Calculated properties

[HSE06 ΔSCF on r²SCAN geometries] C-type O3Y2, V_Y defect, charge -3, on the Y site with 6 O at 2.28 Å, atom: Y with 6 O at 2.14 to 2.42 Å, 3.5 Å from the defect (remark: such values missed their lab check, which had only other elements): Y 3d core-level shift relative to the same site in the perfect crystal = -1.06 eV, Y 3d binding energy minus its site-averaged value in the defect-free lattice = -1.09 eV